Relaxed structures from a DFT study of Ni on In's site at the P core of the 30° Shockley partial in InP (F-43m)

They can include metastable forms and reference structures, such as a clean host or a free molecule. Learned potentials proposed many of the starting structures, and made any amorphous part.

The defect in the dipole's cell (In287NiP288, charge -1, net moment 2 μB), relaxed in r2SCAN:
576
Lattice="22.3452 -20.4671 0.9988 21.172 20.4671 -0.9253 0 0 16.707" pbc="T T T"
P 13.005 9.786 -0.407
In 27.548 7.223 -0.256
P 27.513 9.779 -0.255
In 15.433 10.629 -0.276
In 29.907 10.654 -0.341
P 17.892 6.387 -0.229
P 25.142 6.374 -0.196
In 20.311 7.229 -0.193
P 20.288 9.785 -0.206
In 22.702 10.638 -0.202
P 15.469 13.191 -0.249
P 22.712 13.195 -0.159
In 17.894 14.043 -0.17
In 25.12 14.062 -0.192
In 25.216 3.818 -0.137
P 17.972 16.6 -0.075
P 25.162 16.616 -0.104
In 20.399 17.47 -0.052
In 15.833 0.44 0.038
In 22.936 0.411 0.02
P 13.495 -0.477 0.148
In 27.997 -2.984 0.233
In 13.532 -3.028 0.293
P 30.53 -7.238 0.391
P 32.977 -3.745 0.368
In 11.166 -6.529 0.497
In 32.949 -6.327 0.484
P 11.204 -4.013 0.519
P 8.734 -7.274 0.622
In 6.371 -2.906 0.772
In 35.419 -2.929 0.85
In 4.174 0.439 1.046
P 6.553 -0.365 1.092
P 42.973 -0.44 1.105
In 40.579 0.423 1.169
P 35.622 -0.396 1.281
P 4.419 2.991 1.252
In 6.902 3.721 1.374
P 6.932 6.315 1.441
In 35.927 3.887 1.519
P 9.819 -0.518 1.643
P 35.968 6.44 1.558
In 9.35 7.179 1.622
P 11.878 2.913 1.714
P 33.521 3.128 1.689
In 31.144 7.292 1.703
P 31.127 9.838 1.731
In 11.79 10.661 1.664
In 14.28 3.816 1.843
P 14.238 6.376 1.76
P 28.761 6.387 1.826
In 16.66 7.224 1.85
P 16.652 9.783 1.823
In 26.311 10.635 1.84
In 28.825 3.827 1.887
P 21.523 6.377 1.902
In 23.934 7.226 1.892
P 23.904 9.782 1.883
In 19.073 10.632 1.881
P 19.096 13.19 1.921
P 26.309 13.188 1.879
In 21.512 14.048 1.938
P 31.265 -0.455 1.977
P 19.179 2.975 1.951
P 26.426 2.968 1.955
In 21.592 3.821 1.966
P 21.575 16.603 2.033
In 23.988 17.477 2.008
P 24.173 -0.445 2.107
In 12.158 0.387 2.135
In 19.338 0.425 2.131
In 26.574 0.413 2.069
P 16.939 -0.428 2.182
P 19.534 -17.483 2.299
In 21.944 -16.624 2.252
P 22.008 -14.064 2.336
In 24.428 -13.22 2.344
In 21.994 -6.395 2.338
P 21.927 -3.839 2.261
In 17.093 -2.981 2.297
In 24.341 -2.997 2.268
In 33.51 0.66 2.331
In 17.2 -13.193 2.398
P 24.447 -10.658 2.373
P 17.2 -10.638 2.427
In 19.61 -9.795 2.376
In 26.871 -9.821 2.418
P 26.858 -7.258 2.384
P 19.582 -7.239 2.357
In 14.748 -6.399 2.448
P 14.701 -3.844 2.406
P 29.233 -3.844 2.355
In 31.653 -2.954 2.392
In 29.28 -6.403 2.459
In 9.924 -2.995 2.479
P 31.726 -10.704 2.561
In 12.37 -9.809 2.567
P 12.352 -7.26 2.61
P 34.163 -7.227 2.6
In 7.535 -6.419 2.719
In 36.597 -6.403 2.827
P 7.559 -3.882 2.783
P 36.661 -3.843 2.92
Ni 7.941 0.299 2.853
In 39.11 -3.009 3.019
P 2.983 -0.437 3.112
P 39.375 -0.459 3.239
In 0.602 0.435 3.166
In 36.984 0.373 3.351
P 8.11 2.63 3.379
P 37.099 2.959 3.571
In 10.491 3.638 3.722
P 10.564 6.25 3.722
In 34.772 7.272 3.665
In 32.378 3.988 3.805
P 32.342 6.517 3.795
In 12.974 7.18 3.829
P 12.997 9.764 3.77
In 29.924 10.667 3.833
P 17.885 6.373 3.949
In 27.555 7.24 3.916
P 27.524 9.796 3.918
In 15.421 10.625 3.9
P 15.454 13.191 3.928
P 15.519 2.969 3.965
P 30.034 2.967 3.962
In 17.944 3.815 4.023
In 25.215 3.822 4.035
P 25.15 6.38 3.977
In 20.305 7.223 3.985
P 20.289 9.782 3.969
In 22.704 10.642 3.975
P 22.726 13.201 4.014
In 17.88 14.039 4.01
In 25.137 14.077 3.979
In 30.122 0.386 4.105
P 22.813 2.969 4.061
P 17.947 16.597 4.114
P 25.221 16.636 4.061
In 20.371 17.465 4.128
P 27.731 -0.455 4.195
P 20.578 -0.439 4.204
In 15.637 0.423 4.226
In 22.972 0.417 4.186
P 23.135 -17.474 4.339
In 25.565 -16.627 4.344
In 20.716 -2.991 4.344
In 18.32 -16.63 4.397
P 25.633 -14.064 4.435
In 20.799 -13.213 4.43
P 23.207 -7.247 4.435
In 18.375 -6.395 4.449
P 25.563 -3.852 4.376
P 18.314 -3.841 4.378
In 27.983 -2.998 4.417
P 13.201 -0.434 4.354
P 18.389 -14.066 4.474
In 28.068 -13.235 4.499
P 20.812 -10.651 4.463
P 28.094 -10.666 4.516
In 15.999 -9.798 4.526
In 23.229 -9.806 4.456
P 15.972 -7.246 4.518
In 25.629 -6.41 4.461
P 32.991 -3.733 4.542
In 13.461 -2.981 4.472
P 13.598 -10.651 4.622
In 30.519 -9.809 4.627
P 30.534 -7.232 4.566
In 11.105 -6.334 4.665
In 32.953 -6.319 4.658
P 11.04 -3.745 4.672
P 8.731 -7.25 4.798
P 6.814 -0.332 4.819
In 6.456 -2.89 4.88
In 35.459 -2.971 5.02
In 4.356 0.421 5.121
In 33.595 0.654 5.131
P 42.887 -0.443 5.293
In 40.5 0.426 5.374
P 4.455 2.98 5.414
In 6.926 3.748 5.392
P 35.841 -0.472 5.484
P 6.938 6.33 5.573
In 35.952 3.896 5.677
P 35.976 6.446 5.741
In 9.357 7.181 5.772
In 11.791 10.663 5.835
P 11.825 2.877 5.907
P 33.564 3.106 5.862
P 14.223 6.352 5.94
In 31.138 7.302 5.902
P 31.125 9.845 5.914
In 14.251 3.785 6.024
In 28.813 3.832 6.029
P 28.755 6.392 5.999
In 16.648 7.211 6.022
P 16.647 9.774 5.995
In 26.311 10.63 6.015
P 19.186 2.974 6.123
P 26.416 2.969 6.129
In 21.598 3.82 6.141
P 21.525 6.375 6.077
In 23.937 7.223 6.065
P 23.903 9.779 6.059
In 19.069 10.626 6.054
P 19.097 13.185 6.091
P 26.3 13.183 6.059
In 21.513 14.048 6.105
In 23.996 17.488 6.15
P 31.47 -0.384 6.18
P 21.583 16.605 6.194
P 16.957 -0.436 6.273
P 24.146 -0.449 6.299
In 19.352 0.423 6.264
In 26.537 0.414 6.27
In 21.927 -16.62 6.431
P 21.923 -3.841 6.447
P 19.514 -17.481 6.477
P 22.002 -14.06 6.514
In 24.42 -13.208 6.517
P 24.447 -10.647 6.548
P 19.58 -7.238 6.543
In 21.992 -6.397 6.52
P 14.703 -3.855 6.53
P 29.26 -3.82 6.528
In 17.093 -2.987 6.452
In 24.336 -2.999 6.45
In 17.207 -13.189 6.575
P 17.201 -10.635 6.612
In 19.611 -9.794 6.557
In 26.873 -9.81 6.594
P 26.868 -7.246 6.56
In 14.752 -6.409 6.604
In 29.292 -6.385 6.634
In 31.683 -2.91 6.568
In 12.087 0.399 6.556
P 31.728 -10.704 6.731
In 12.371 -9.814 6.701
P 12.351 -7.266 6.692
P 34.161 -7.226 6.774
In 7.521 -6.417 6.896
In 9.925 -3.091 6.911
In 36.594 -6.406 7.016
P 7.517 -3.869 6.975
P 36.648 -3.848 7.127
In 7.659 0.432 7.143
In 39.089 -2.995 7.208
P 3.025 -0.42 7.176
In 0.628 0.433 7.274
P 39.313 -0.442 7.464
In 36.922 0.453 7.606
P 8.087 2.951 7.57
P 9.917 -0.622 7.73
P 37.099 3.009 7.762
In 34.76 7.286 7.841
In 10.548 3.727 7.928
P 10.572 6.312 7.9
P 13.005 9.785 7.945
In 32.364 3.906 7.954
P 32.35 6.461 7.963
In 12.989 7.209 8.006
In 29.903 10.658 8.01
P 15.548 2.974 8.135
P 29.998 3.001 8.128
P 17.891 6.386 8.122
In 27.548 7.222 8.097
P 20.284 9.782 8.146
P 27.512 9.779 8.096
In 15.432 10.628 8.076
P 15.468 13.191 8.104
In 30.178 0.452 8.21
P 22.809 2.965 8.242
In 17.96 3.834 8.193
In 25.216 3.818 8.216
P 25.141 6.374 8.156
In 20.31 7.226 8.159
In 22.698 10.631 8.15
P 22.701 13.187 8.192
In 17.893 14.043 8.182
In 25.107 14.044 8.156
P 25.133 16.597 8.238
P 27.783 -0.437 8.342
P 17.97 16.6 8.277
In 20.396 17.471 8.298
P 20.529 -0.434 8.389
In 15.849 0.44 8.383
In 22.935 0.411 8.374
P 23.143 -17.476 8.502
In 25.572 -16.622 8.493
In 20.697 -2.986 8.522
P 13.514 -0.481 8.486
In 18.332 -16.62 8.583
P 25.634 -14.062 8.599
In 20.802 -13.208 8.611
P 20.818 -10.648 8.641
In 23.234 -9.802 8.635
P 23.215 -7.243 8.612
In 18.359 -6.39 8.628
In 25.636 -6.401 8.636
P 18.29 -3.833 8.557
P 25.577 -3.843 8.551
In 13.542 -3.033 8.644
In 27.997 -2.983 8.586
P 18.393 -14.058 8.654
In 28.071 -13.25 8.652
P 28.095 -10.676 8.686
In 15.983 -9.793 8.705
P 15.951 -7.236 8.7
P 30.531 -7.237 8.742
P 32.978 -3.744 8.721
P 13.57 -10.624 8.8
In 30.519 -9.814 8.799
In 11.172 -6.56 8.837
In 32.95 -6.326 8.835
P 11.22 -4.047 8.846
P 8.729 -7.267 8.966
In 6.35 -2.991 9.085
In 35.42 -2.929 9.203
P 6.405 -0.43 9.195
In 4.068 0.463 9.344
P 42.972 -0.438 9.454
In 40.577 0.422 9.522
P 35.626 -0.396 9.638
P 4.409 3.001 9.6
In 6.865 3.823 9.645
P 6.922 6.382 9.773
In 35.927 3.889 9.873
P 35.967 6.442 9.914
P 9.967 -0.633 9.974
P 33.521 3.128 10.043
In 9.36 7.197 9.963
In 11.795 10.669 10.015
P 11.888 2.92 10.064
P 14.242 6.381 10.113
In 31.142 7.296 10.056
P 31.124 9.843 10.084
In 14.296 3.822 10.192
In 28.825 3.827 10.24
P 28.76 6.388 10.18
In 16.665 7.226 10.202
In 23.934 7.224 10.245
P 16.654 9.785 10.176
P 23.903 9.78 10.236
In 19.074 10.633 10.233
In 26.311 10.632 10.192
P 26.305 13.187 10.23
P 31.266 -0.455 10.331
P 19.179 2.975 10.303
P 26.425 2.968 10.309
In 21.592 3.82 10.319
P 21.523 6.376 10.255
P 19.094 13.191 10.274
In 21.51 14.047 10.29
In 26.573 0.413 10.423
P 21.571 16.604 10.384
In 23.984 17.471 10.356
P 16.939 -0.427 10.535
P 24.172 -0.445 10.461
In 12.236 0.409 10.49
In 19.34 0.425 10.484
In 21.942 -16.623 10.603
P 21.926 -3.839 10.615
In 24.341 -2.998 10.623
P 19.532 -17.483 10.652
P 22.008 -14.063 10.69
In 24.427 -13.216 10.694
P 24.447 -10.655 10.725
In 19.61 -9.795 10.731
P 26.859 -7.257 10.736
P 19.581 -7.238 10.712
In 21.994 -6.395 10.693
P 29.233 -3.843 10.708
In 17.096 -2.98 10.651
In 31.654 -2.953 10.745
In 33.512 0.66 10.686
In 17.201 -13.193 10.753
P 17.2 -10.638 10.781
In 26.872 -9.82 10.766
In 14.746 -6.401 10.801
In 29.281 -6.402 10.811
P 14.703 -3.846 10.761
In 9.958 -3.094 10.829
P 31.729 -10.691 10.912
In 12.371 -9.813 10.922
P 12.35 -7.264 10.964
P 34.166 -7.22 10.952
In 7.532 -6.423 11.071
P 7.554 -3.873 11.13
In 36.601 -6.399 11.181
In 7.815 0.43 11.151
P 36.664 -3.839 11.274
In 39.114 -3.007 11.374
P 2.983 -0.438 11.458
In 0.596 0.433 11.518
P 39.384 -0.458 11.598
In 36.99 0.374 11.708
P 8.132 2.93 11.728
P 37.101 2.96 11.925
In 34.771 7.275 12.02
In 10.588 3.719 12.094
P 10.584 6.306 12.077
P 32.341 6.519 12.147
P 13.007 9.785 12.124
In 32.378 3.989 12.158
In 12.998 7.21 12.184
In 29.921 10.673 12.187
P 15.523 2.971 12.319
P 30.034 2.967 12.316
P 17.886 6.374 12.303
P 25.15 6.38 12.331
In 20.305 7.222 12.339
In 27.554 7.241 12.27
P 20.287 9.781 12.323
P 27.522 9.797 12.273
In 15.431 10.637 12.255
In 22.701 10.636 12.329
P 15.459 13.201 12.283
In 25.128 14.057 12.334
P 22.812 2.969 12.415
In 17.948 3.816 12.377
In 25.215 3.823 12.389
P 22.718 13.195 12.368
In 17.886 14.044 12.366
P 25.195 16.616 12.417
P 27.732 -0.455 12.549
In 22.97 0.416 12.541
In 30.123 0.387 12.458
P 17.954 16.601 12.469
In 20.378 17.467 12.486
P 20.575 -0.438 12.56
In 15.649 0.425 12.587
P 23.134 -17.475 12.691
In 25.558 -16.617 12.696
P 25.564 -3.855 12.73
P 18.313 -3.839 12.733
In 20.715 -2.991 12.699
P 13.212 -0.432 12.721
In 18.322 -16.631 12.751
P 18.391 -14.066 12.828
P 25.631 -14.058 12.789
In 20.801 -13.213 12.786
P 20.814 -10.652 12.817
In 23.231 -9.806 12.812
P 23.209 -7.247 12.789
In 18.374 -6.394 12.803
In 25.631 -6.413 12.816
In 13.467 -2.982 12.828
In 27.984 -2.999 12.771
In 28.058 -13.217 12.855
P 28.094 -10.653 12.87
In 15.998 -9.797 12.881
P 15.97 -7.245 12.873
P 30.535 -7.227 12.92
P 32.993 -3.73 12.895
P 13.596 -10.647 12.98
In 30.522 -9.802 12.981
In 11.108 -6.347 13.027
In 32.955 -6.315 13.011
P 11.05 -3.759 13.044
P 8.725 -7.242 13.156
In 6.437 -2.984 13.268
In 35.461 -2.97 13.374
P 6.743 -0.431 13.365
In 4.303 0.424 13.497
In 33.596 0.654 13.484
P 42.911 -0.441 13.663
In 40.516 0.425 13.734
P 35.843 -0.47 13.838
P 4.448 2.981 13.766
In 6.89 3.808 13.824
P 6.934 6.373 13.939
In 35.953 3.896 14.031
P 35.976 6.446 14.095
In 9.365 7.198 14.139
P 33.564 3.106 14.215
In 11.794 10.671 14.192
P 11.838 2.888 14.273
P 14.228 6.359 14.296
In 31.137 7.303 14.254
P 16.65 9.778 14.349
P 31.124 9.847 14.266
In 14.265 3.792 14.383
In 28.813 3.832 14.382
P 21.525 6.376 14.431
P 28.755 6.393 14.353
In 16.654 7.216 14.378
In 23.937 7.224 14.42
P 23.904 9.78 14.413
In 19.072 10.628 14.409
In 26.311 10.63 14.372
P 19.101 13.187 14.447
P 26.301 13.184 14.416
P 31.471 -0.383 14.533
P 19.186 2.975 14.479
P 26.416 2.969 14.482
In 21.598 3.82 14.496
In 21.517 14.05 14.464
In 24.004 17.484 14.523
P 16.955 -0.435 14.638
In 19.351 0.424 14.622
In 26.537 0.413 14.623
P 21.589 16.607 14.552
P 24.146 -0.449 14.653
P 19.519 -17.481 14.831
In 21.932 -16.622 14.788
P 21.923 -3.841 14.801
In 17.092 -2.987 14.808
In 24.337 -3 14.803
P 22.005 -14.062 14.869
In 17.208 -13.189 14.929
In 24.423 -13.208 14.879
P 24.449 -10.648 14.904
In 19.611 -9.794 14.911
P 19.58 -7.238 14.896
P 26.869 -7.25 14.917
In 21.993 -6.397 14.874
P 14.701 -3.853 14.889
P 29.26 -3.821 14.882
In 31.683 -2.909 14.922
In 12.078 0.4 14.918
P 17.202 -10.635 14.965
In 26.877 -9.815 14.958
In 14.751 -6.406 14.96
In 29.292 -6.386 14.989
P 31.73 -10.691 15.087
In 12.369 -9.808 15.061
P 12.349 -7.258 15.062
P 34.163 -7.22 15.129
In 7.523 -6.419 15.269
In 9.919 -3.077 15.275
In 36.597 -6.403 15.371
P 7.518 -3.874 15.372
P 36.651 -3.845 15.481
In 39.092 -2.994 15.563
P 3.065 -0.426 15.583
In 7.652 0.435 15.647
In 0.659 0.429 15.654
P 39.317 -0.442 15.817
P 8.088 2.96 15.933
In 36.925 0.452 15.959
P 9.92 -0.612 16.094
P 37.101 3.009 16.115
In 34.759 7.286 16.194
In 10.55 3.731 16.294
In 32.364 3.906 16.306
P 10.572 6.316 16.258
P 32.35 6.46 16.314
In 12.989 7.211 16.361
P 15.547 2.975 16.495
P 29.998 3 16.481
In 17.959 3.834 16.549
In 30.178 0.452 16.563
P 22.809 2.966 16.596
P 20.53 -0.434 16.744
P 27.784 -0.438 16.695
P 23.149 -17.478 16.859
In 18.334 -16.621 16.937
In 25.578 -16.629 16.866
P 18.291 -3.833 16.911
P 25.577 -3.844 16.904
In 20.698 -2.986 16.876
P 18.394 -14.059 17.007
P 25.639 -14.068 16.958
In 28.079 -13.263 17.047
In 20.803 -13.209 16.965
P 20.819 -10.649 16.994
In 23.235 -9.803 16.991
P 23.216 -7.244 16.965
In 18.36 -6.39 16.981
In 25.636 -6.402 16.991
P 28.098 -10.686 17.052
In 15.983 -9.792 17.058
P 15.952 -7.236 17.053
P 13.571 -10.624 17.154
In 30.518 -9.816 17.16
